DFT results

Crystal  Symmetry  Case  Functional  Remark  Result
wurtzite GaN  No. 186  F(N)-Sn(Ga) associate, lowest-energy structure taken separately for each charge  DD-r2SCAN  the pair may not be bound; not checked against measurements  minimum eigenvalue of the elastic dipole tensor P(q = +3), electron chemical potential at the VBM (positive for a defect that expands the host) 9.2 eV; median eigenvalue of P_ij for q = +3 and E_F = E_v (positive = lattice expansion) 23.4 eV; largest principal value of the elastic dipole tensor in charge state +3 with the Fermi level at the VBM (positive for lattice expansion) 23.4 eV
3C-SiC  F-43m  Al on Si's site next to B on Si's site, in its lowest form at each charge  DFT (r2SCAN)  not checked against measurements  minimum eigenvalue of the elastic dipole tensor P(q = -1), electron chemical potential at the VBM (positive for a defect that expands the host) -6.4 eV; median eigenvalue of P_ij for q = -1 and E_F = E_v (positive = lattice expansion) -2.8 eV; largest principal value of the elastic dipole tensor in charge state -1 with the Fermi level at the VBM (positive for lattice expansion) -1.7 eV